When the half-monolayer (2×1)-O structure on Mo(110), with O in threefold-coordinated hollows, after adsorbing Cl at an areal density of 14.3 × 10¹⁴ cm⁻² (surface unit cell of 1.12 nm²) is calculated with r²SCAN+rVV10 (remark: a rebuilt layer, which a real surface needn't reach; from a provisional projection), the mean ICOHP of the intact back bonds to Mo, O before the modification (surface Mo bonded to 1 Cl of the added atoms) is -2.35 eV and the mean ICOHP of the intact back bonds to Mo, O after the modification (surface Mo bonded to 1 Cl of the added atoms) is -2.29 eV.